Calculated properties

compound & case & theory & remark & result \\
\hline
reaction Sc(Me-amd)Cp2* → Sc(CH3NC(CH3)NCH2)Cp2* + H* on Al/Sc-terminated Al3Sc(111) precovered with 2.5 CH3CH(CH2)CH3 per nm² & 2.03 nm² cell, Me-amd: N,N'-dimethylacetamidinate & harmonic transition-state theory on rev-vdW-DF2 & this method missed its lab check on clean surfaces' barriers; may be too fast, as any rise to the separated fragments isn't counted & log10 k_fwd (s⁻¹) at 200 °C -0.2; log10 k_fwd (s⁻¹) at 300 °C 2.0; log10 k_fwd (s⁻¹) at 400 °C 3.6 \\
loss of CO from adsorbed Co(CH2CHCH2)(CO)3, giving Co(CH2CHCH2)(CO)2* and CO*, on Si-terminated CoSi2(111) already carrying 2.7 N(CH3)2 per nm² & 1.49 nm² cell & harmonic transition-state theory on r²SCAN+rVV10//rev-vdW-DF2 & the same calculation in rev-vdW-DF2 missed its lab check on clean surfaces' barriers; the path may rise further; only an estimate, as no saddle converged; may be too fast, as any rise to the separated fragments isn't counted & log10 k_fwd (s⁻¹) at 200 °C 7.8; log10 k_fwd (s⁻¹) at 300 °C 8.3; log10 k_fwd (s⁻¹) at 400 °C 8.7 \\
elementary step SiH3N(CH3)2* → N(CH3)2* + SiH3* on the Si-terminated tetragonal WSi2(112) slab bearing 12.9 O per nm² & 1.24 nm² cell & harmonic transition-state theory on optB88-vdW//rev-vdW-DF2 & the same calculation in rev-vdW-DF2 missed its lab check on clean surfaces' barriers; the surface itself rearranges; may include a further rebuilding of the surface; may be too fast, as any rise to the separated fragments isn't counted & log10 k_fwd (s⁻¹) at 200 °C -5.1; log10 k_fwd (s⁻¹) at 300 °C -1.9; log10 k_fwd (s⁻¹) at 400 °C 0.3; log10 of the reactive sticking probability at 300 °C, assuming no blocking by the layer -7.6 \\
conversion of adsorbed HfF and H into adsorbed Hf and HF on Si-terminated HfSi(210) (axes b < c < a) & - & harmonic transition-state theory on optB88-vdW//rev-vdW-DF2 & the same calculation in rev-vdW-DF2 missed its lab check on barriers; a lower minimum lies just before the saddle & 200 °C forward rate constant per site at unit coverages, log10(k/s⁻¹) -15.9; 300 °C forward rate constant per site at unit coverages, log10(k/s⁻¹) -10.9; 400 °C forward rate constant per site at unit coverages, log10(k/s⁻¹) -7.3 \\
O-transfer step from adsorbed CH2CO to the Rh(100) surface, CH2CO* → CH2C* + O* & - & harmonic transition-state theory on rev-vdW-DF2 & this method missed its lab check on barriers & log10 k_fwd (s⁻¹) at 200 °C 1.0; log10 k_fwd (s⁻¹) at 300 °C 3.2; log10 k_fwd (s⁻¹) at 400 °C 4.7; common logarithm of the rate constant of the back reaction in s⁻¹ per site, at 300 °C and unit coverages 2.2; log10 of the reactive uptake coefficient per gas-surface collision at T = 300 °C 0.0 \\
the reaction CH3OH* → CH3O* + H* on Ir(111) precovered with 2.9 CH2CHCH2 per nm² & 1.03 nm² cell & harmonic transition-state theory on RPBE//rev-vdW-DF2 & the reactant is unbound in this method, so this means little & log10 k_fwd (s⁻¹) at 200 °C 3.0; log10 k_fwd (s⁻¹) at 300 °C 4.5; log10 k_fwd (s⁻¹) at 400 °C 5.6 \\
decomposition of Si3H8* to SiH3SiHSiH3* + H* over silicon-terminated Mo3Si(110) with preadsorbed fluorine (14.8 atoms/nm²) & 1.35 nm² cell & harmonic transition-state theory on optB88-vdW//rev-vdW-DF2 & the same calculation in rev-vdW-DF2 missed its lab check on clean surfaces' barriers; the surface itself rearranges; the layer rearranges into a lower form than its reference; it may split as it lands; counts from the reactant's rearranged layer; may include a further rebuilding of the surface & log10 k_fwd (s⁻¹) at 200 °C -3.3; log10 k_fwd (s⁻¹) at 300 °C -0.8; log10 k_fwd (s⁻¹) at 400 °C 0.9 \\
HCl* dissociation to Cl* and H* on the Si/Ti-terminated Ti5Si3(0001) surface & - & harmonic transition-state theory on r²SCAN+rVV10//rev-vdW-DF2 & the same calculation in rev-vdW-DF2 missed its lab check on barriers; run without spin, with rev-vdW-DF2's change with spin added; the program warned about an electronic state; the saddle is mainly another motion than the bond's breaking & log10 k_fwd (s⁻¹) at 200 °C 12.8; log10 k_fwd (s⁻¹) at 300 °C 12.8; log10 k_fwd (s⁻¹) at 400 °C 12.8; common logarithm of the rate constant of the back reaction in s⁻¹ per site, at 300 °C and unit coverages -19.7; log10 of the reactive uptake coefficient per gas-surface collision at T = 300 °C 0.0 \\